Computed values

formula; space group; method; remark; energy of mixing ΔE_mix (reference states: TaNbO5 and TaVO5, both in space group Pmc21) [meV per atom]
Ta2NbVO10; Pm; PET-OMat-S (machine-learned potential); doubtful: the cell and its end members may not have kept one structure; 7.783